{"compound": "Si–N bond cleavage by OH⁻ at Si(NH2)2-NH in the Si(NH2)2NH(SiH2NH)2 ring (silicon nitride cluster model) in aqueous solution", "system": "associative attack at 1 molar etchant, with 3 more water molecules included explicitly", "method": "ωB97M-V/SMD//B3LYP-D4", "remark": "this method missed its lab check; in ωB97M-V/SMD it lies below a neighboring minimum, so is no barrier from that side", "ΔG(TS3, H transfer) vs. separated reactants at 25 °C [kJ mol⁻¹]": 62.3}
{"compound": "initially bare TiN(100), then modified (N replaced by O: 1.4 per nm²)", "system": "recoil ejection of TiO from the surface, kick along the outward normal to the group TiO as a whole with ligands that it shared with its neighbours, which has 4 Ti-N and 4 O-Ti bonds to the surface and whose Ti lies 0.20 Å below the highest atom, 0.71 nm² cell at 0 K, one trajectory after a recoil of 11.17 eV", "method": "r2SCAN molecular dynamics", "mag. moment on the TiO (atomic spheres, 109.96 fs) [μ_B]": 1.36, "mag. moment on the TiO (atomic spheres, 139.62 fs) [μ_B]": 1.21}